Crystal & System & Theory & Remark & Result \\
\hline
amorphous SiO2 with 4.1 OH per 100 Å² of surface & MoCl5 adsorbed on a full inhibitor layer of ethanol (bound by EtOH + OH* → C2H5O* + H2O; 3.4 per nm²), less one molecule per cell,, 1.45 nm² slab cell, gas phase at 10 Pa & transition-state theory on rev-vdW-DF2//r²SCAN+rVV10 & not checked against measurements; one patch of a glass that a learned potential made; the slab has a lower form; with estimated vibrations & log10 of the equilibrium fractional coverage by the intact molecule, ignoring reactions (400 °C) -6.9 \\
amorphous InGaZnO4 of low density (5.24 g/cm³) & O atom (bonded to 1 In, 1 Ga and 1 Zn at 1.77 to 2.11 Å), defect-free, quenched sample 7 & r²SCAN with semicore states & such values missed their lab check; a learned potential made the glass & quadrupole coupling C_Q of ¹⁷O 4.98 MHz \\
amorphous Al2O3 with 7.2 OH per nm² & reaction GeH4 → GeH3* + H*, 1.11 nm² cell & HSE06-D3(BJ)//r²SCAN+rVV10 & not checked against measurements; one patch of a glass that a learned potential made; the slab has a lower form & reaction energy (from the separated reactants to the adsorbed products) 0.79 eV \\
nitrogen substituting for oxygen in amorphous indium gallium oxide with In:Ga = 1:2 & O site, d(O–Ga) = 1.93, 1.95, 1.97 Å and d(O–In) = 2.15 Å in the defect-free cell & r²SCAN & a learned potential made the glass; not checked against measurements, and a related check on crystals missed; the RPA puts such levels lower in energy; one site in one model; may include the glass's own relaxation; includes a lasting rearrangement of the glass & transition level below conduction band (+1/-1) 0.57 eV \\